KPdPSe4 (I4/mcm) by r²SCAN+rVV10 => effective mass of electrons 0.52 m₀
YCu2Zn (Pnma) by r2SCAN meta-GGA => L* value 79, a* value 4, CIE 1976 b* coordinate 0.00, CIE 1976 a,b chroma 4